Within HSE06 (partly with r2SCAN force constants) + T-matrix and Boltzmann transport, the Au_Zn defect in GaInO4Zn (R3m, #160) (ordered model, charge +1, no free-carrier scattering, 1e20 defects/cm³, averaged over directions) (remark: the same calculation in r2SCAN missed its lab check on dopants that give free carriers; the defect's scattering is probably a little low; the real, disordered material conducts heat much less well) is found to have a lattice thermal conductivity at 300 K (free paths limited by boundaries to 20 nm) of 4.66 W/(m K), a lattice thermal conductivity at 300 K (free paths limited by boundaries to 100 nm) of 7.24 W/(m K) and a lattice thermal conductivity at 300 K (free paths limited by boundaries to 1000 nm) of 11.4 W/(m K). Ta on Zn's site in wurtzite ZnO (P63mc) (charge +3, no free-carrier scattering, 1e20 defects/cm³, averaged over directions) was studied in r2SCAN + T-matrix and Boltzmann transport (remark: this method missed its lab check on dopants that give free carriers), where its lattice thermal conductivity at 300 K (with only the defect's mass change) equals 31.8 W/(m K). Within HSE06 (partly with r2SCAN force constants) + T-matrix and Boltzmann transport, the Mg_i defect in C (Fd-3m, #227) (neutral) (remark: the same calculation in r2SCAN missed its lab check; from a small supercell, whose images affect the defect strongly) is found to have a lattice thermal conductivity at 300 K (1e17 defects/cm³) of 2590 W/(m K), a lattice thermal conductivity at 300 K (1e18 defects/cm³) of 2380 W/(m K), a lattice thermal conductivity at 300 K (1e19 defects/cm³) of 1490 W/(m K) and a lattice thermal conductivity at 300 K (1e20 defects/cm³) of 580 W/(m K). Within r2SCAN + T-matrix and Boltzmann transport, the Er_Si defect in 3C-CSi (F-43m, #216) (charge -1, no free-carrier scattering, 1e20 defects/cm³) (remark: this method missed its lab check on dopants that give free carriers) is found to have a lattice thermal conductivity at 300 K (with only the defect's mass change) of 184 W/(m K). The P_i defect in AlN (charge -1, no free-carrier scattering, 1e20 defects/cm³, averaged over directions) was studied in r2SCAN + T-matrix and Boltzmann transport (remark: this method missed its lab check on dopants that give free carriers; the defect's scattering is probably a little low), where its lattice thermal conductivity at 300 K (with only the defect's force-constant change, as if it had no mass) equals 95.0 W/(m K). Within HSE06 (partly with r2SCAN force constants) + T-matrix and Boltzmann transport, the C_Al defect in alpha-Al2O3 (charge +1, C relaxed off the site, no free-carrier scattering, 1e20 defects/cm³, averaged over directions) (remark: the same calculation in r2SCAN missed its lab check on dopants that give free carriers) is found to have a lattice thermal conductivity at 300 K (with only the defect's mass change) of 36.5 W/(m K). Zr on Hf's site in monoclinic HfO2 (P21/c) (neutral, 1e20 defects/cm³, averaged over directions) was studied in PBEsol (partly with r2SCAN force constants) + T-matrix and Boltzmann transport (remark: the same calculation in r2SCAN missed its lab check; the host's anharmonic force constants fit less well than usual), where its lattice thermal conductivity at 300 K (with only the defect's mass change) equals 12.7 W/(m K) and its lattice thermal conductivity at 300 K (with only the defect's force-constant change) equals 13.1 W/(m K). Within HSE06 (partly with r2SCAN force constants) + T-matrix and Boltzmann transport, the H_Sb defect in AlSb (charge -2, H relaxed off the site, like an interstitial beside a vacancy, no free-carrier scattering, 1e20 defects/cm³) (remark: the same calculation in r2SCAN missed its lab check on dopants that give free carriers; the defect's scattering is probably a little low; from a small supercell, whose images affect the defect strongly; rough, as an atom is too loosely held to be harmonic) is found to have a lattice thermal conductivity at 300 K (with only the defect's force-constant change) of 7.88 W/(m K). Within PBEsol (partly with r2SCAN force constants) + T-matrix and Boltzmann transport, the Sb_Ga defect in beta-Ga2O3 (octahedral Ga site, charge +2, no free-carrier scattering, 1e20 defects/cm³, averaged over directions) (remark: the same calculation in r2SCAN missed its lab check on dopants that give free carriers) is found to have a lattice thermal conductivity at 300 K (with only the defect's mass change) of 16.2 W/(m K). Within PBEsol (partly with r2SCAN force constants) + T-matrix and Boltzmann transport, the F_N defect in InN (charge +2, no free-carrier scattering, 1e20 defects/cm³, averaged over directions) (remark: the same calculation in r2SCAN missed its lab check on dopants that give free carriers; the host's gap nearly or wholly closes in this functional) is found to have a lattice thermal conductivity at 300 K (with only the defect's mass change) of 112 W/(m K). The Mg_i defect in cubic AsB (F-43m, #216) (charge +2, no free-carrier scattering, 1e20 defects/cm³) was studied in r2SCAN + T-matrix and Boltzmann transport (remark: this method missed its lab check on dopants that give free carriers), where its lattice thermal conductivity at 300 K (free paths limited by boundaries to 20 nm) equals 17.3 W/(m K), its lattice thermal conductivity at 300 K (free paths limited by boundaries to 100 nm) equals 43.9 W/(m K) and its lattice thermal conductivity at 300 K (free paths limited by boundaries to 1000 nm) equals 94.2 W/(m K). The Nb_In defect in InP (neutral, 2 unpaired electrons, 1e20 defects/cm³) was studied in HSE06 (partly with r2SCAN force constants) + T-matrix and Boltzmann transport (remark: the same calculation in r2SCAN missed its lab check; leaves out scattering by the defect's spin or reorientation; from a small supercell, whose images affect the defect strongly), where its lattice thermal conductivity at 300 K (free paths limited by boundaries to 20 nm) equals 4.50 W/(m K), its lattice thermal conductivity at 300 K (free paths limited by boundaries to 100 nm) equals 11.3 W/(m K) and its lattice thermal conductivity at 300 K (free paths limited by boundaries to 1000 nm) equals 26.0 W/(m K). Within r2SCAN + T-matrix and Boltzmann transport, B on Ge's site in zinc-blende GeSi (F-43m) (ordered model, charge -1, no free-carrier scattering, 1e20 defects/cm³) (remark: this method missed its lab check on dopants that give free carriers; the real, disordered material conducts heat much less well) is found to have a lattice thermal conductivity at 300 K (with only the defect's mass change) of 83.8 W/(m K) and a lattice thermal conductivity at 300 K (with only the defect's force-constant change) of 100 W/(m K). The Ge_Be defect in wurtzite BeO (P6_3mc, #186) (charge +2, no free-carrier scattering, averaged over directions) was studied in PBEsol (partly with r2SCAN force constants) + T-matrix and Boltzmann transport (remark: the same calculation in r2SCAN missed its lab check on dopants that give free carriers; the defect's scattering is probably a little low), where its lattice thermal conductivity at 300 K (1e17 defects/cm³) equals 370 W/(m K), its lattice thermal conductivity at 300 K (1e18 defects/cm³) equals 363 W/(m K), its lattice thermal conductivity at 300 K (1e19 defects/cm³) equals 312 W/(m K), its lattice thermal conductivity at 300 K (1e20 defects/cm³) equals 158 W/(m K) and its lattice thermal conductivity at 300 K (1e21 defects/cm³) equals 43.3 W/(m K).